Simulation summary

| Crystal | System | Method | Atoms-in-molecules (AIM) charge on Ir in the ground state [e] | Final-state Bader charge of Ir, including the core-hole charge [e] |
|---|---|---|---|---|
| pristine iridium (111) substrate | surface Ir atom (bonded to 9 Ir, and to O of the adsorbate; level with the adsorbate-free surface's top heavy atom) beside intact adsorbed SO2, coverage = 0.98/nm2 | r2SCAN on r2SCAN+rVV10 geometries | 0.18 | 0.01 |